Computed values

crystal; case; theory; remark; isotropic In-115 hyperfine coupling of the atom with the most spin (charge state +2) [MHz]
vacant O site with hydrogen introduced, located close to where amorphous Al2O3 meets the (001) face of bixbyite In2O3; distance to interface 1: 4.7 Å, bixbyite In2O3 side; HSE; "one site in one model; the passivant doesn't stay bonded at the defect; this method missed its lab check"; 1118.9